Simulation summary

We ran HSE06 on interstitial hydrogen near the SiO2/Si(110) heterointerface (d = 0.2 Å into Si from interface 1, 1-fold Si coordination for q = +1, 1-fold for q = -1) (remark: one site in one model; its depth differs with its charge; this method missed its lab check) and found that its ε(+1/-1) − E_VBM, Si is 1.01 eV, its E_CBM(Si) − ε(+1/-1) is 0.12 eV, its ε(+1/-1) − E_VBM, a-SiO2 is 4.54 eV and its depth of the (+1/-1) defect level below the conduction band edge of amorphous SiO2 is 2.93 eV.